First-principles data

| formula | symmetry | functional | result |
|---|---|---|---|
| Na3Sc2AlSb3H3 | R3 | GGA-PBEsol | theoretical lowest direct band-gap energy E$_{dir}$ 0.676 eV |
| cubic Zn$_{6}$HfO$_{8}$ | Fm$\bar{3}$m | HSE06 | electron band mass 0.25 m₀ |